PBEsol run on As2Ga4InSb3 (R3m, No. 160) finished: volume per atom = 27.4 A^3/atom